Formula & System & Functional & Remark & Peak cross-section of the O K-edge absorption (the only peak) [Mb] \\
\hline
amorphous mixed oxide of indium, gallium and zinc in the atomic proportions 1:1:2 & O atom (of a hydroxyl; neighbours Zn at 2.08 Å (which has 4 O), Zn at 2.11 Å (4 O), In at 2.13 Å (5 O); H at 0.988 Å; 0.99 Å from the defect) at interstitial H (charge +1; as a hydroxyl; nearest metals Zn at 2.4 Å, Zn at 2.6 Å, Ga at 2.6 Å, In at 2.8 Å and Ga at 2.8 Å), broadening width 1 eV, energies corrected to reproduce the experimental peak in ZnO & r2SCAN with a full core hole & not checked against measurements; a learned potential made the glass & 1.55 \\